{"compound": "Ga on As's site near the interface of Al2O3 on As-terminated GaAs(001)", "system": "6.5 Å into the GaAs from interface 2, the lower As-terminated (001) face of GaAs against Al2O3, at a site bonded to 4 Ga", "method": "HISS", "remark": "one site in one model; shallow levels aren't counted", "stable charge with the Fermi level at the VBM of GaAs [e]": 1, "stable charge with the Fermi level at the CBM of GaAs [e]": -2}